DFT results

Within HSE06, cubic AlAgK2Cl6 (space group Fm-3m, No. 225) ((001) biaxial strain, ε∥ = +1.6%, ε⊥ = 0) is found to have a computed bandgap energy of 3.6 eV. Within rev-vdW-DF2, HfPtSe4 (space group P2/m) (+3% biaxial strain in the (100) plane) (remark: doubtful: the gap is so narrow that the bands may be crossed or inverted) is found to have a computed bandgap energy of 0.1 eV. rhombohedral PbZn (space group R-3m, No. 166) was studied in optB86b-vdW, where its computed bandgap energy equals 0.0 eV. Within SCAN, orthorhombic Hf2PbBaO6 (space group Pmm2, No. 25) is found to have a computed bandgap energy of 3.9 eV. triclinic As5P3O12 (space group P1, No. 1) was studied in LDA, where its computed bandgap energy equals 2.8 eV. monoclinic GeSi2O6 (space group C2, No. 5) (ε_biax = +0.5% in the (001) plane) was studied in HSE06, where its computed bandgap energy equals 6.8 eV. hexagonal-diamond germanium (uniaxially strained by +2.4% along [11-20], zero transverse strain) was studied in PBE, where its computed bandgap energy equals 0.0 eV. monoclinic GaInP2 (space group Cm, No. 8) was studied in MS2, where its computed bandgap energy equals 1.5 eV. In the lab, Ga0.5In0.5P (alloy, F-43m) shows a band gap of 1.92 eV (298 K, totally disordered alloy, near 1:1 Ga:In). Within r2SCAN+rVV10, GeO (space group P4/nmm) is found to have a computed bandgap energy of 1.0 eV. AuAl (space group Pnma) (on the lattice of AuGa) was studied in PBEsol, where its computed bandgap energy equals 0.0 eV. In experiments on unstrained AuAl (monoclinic B31, P21/m), the band gap is 0 eV (metallic, no gap). Nb2WRuO8 (space group Cmm2) was studied in TPSS, where its computed bandgap energy equals 0.2 eV. A two-dimensional structure of Zn2PBr (uniaxial strain εxx = -1.5%, x ∥ shortest lattice vector) was studied in HSE06@PBE, where its computed bandgap energy equals 1.1 eV.